Computed values

formula, symmetry, functional, theoretical electronic band gap [eV]
SnY₄Te₂S, Imma, r2SCAN+rVV10, 0.00
CdCaPH, P6₃mc, HSE06, 1.88
AgLaSr₂Se₄, P2/m, r2SCAN+rVV10, 1.24
Am₃Cr₄LuO₁₂, Pm, HSE06, 3.04
La3GdCu2O8, P4mm, r2SCAN, 0.12
RhIn₁₀S₁₀, Pbam, HSE06, 0.00
RuMg₃Y₁₀, P6₃/mmc, r2SCAN, 0.00
Cs2CaBr3Cl, Immm, HSE06, 5.81
NbKI₆, F4̄3m, r2SCAN+rVV10, 0.61
K₂UB₂O₆, R3̄m, HSE06, 2.93
NbPbRbS₄, P2₁/m, HSE06, 2.94
Ru₅FeNb₂B₂, P4/mbm, r2SCAN, 0.00
Lu2MnTiO6, P21/c, HSE06, 3.14
In₂CuSe₃S, P1, r2SCAN+rVV10, 0.00
Na₂V₃O₁₃P₂, Pccn, HSE06, 2.54
Au₃Pt₂Pd₄, C2/m, r2SCAN, 0.00
CdK₂BrCl₃, Immm, HSE06, 4.21
AuYb₄LiO₈, Cmmm, HSE06, 3.84
KLaCdO3, P21/m, HSE06, 3.73
CaSrBaSeO₆, F4̄3m, r2SCAN, 3.28
MnYbBaSe₃, Cmcm, HSE06, 1.21
AgBa₂F₆, Cmce, HSE06, 2.73
Na4CePu3S8, R-3m, HSE06, 2.36
C₁₂H₁₈BaN₈O₁₀, C2, HSE06, 4.20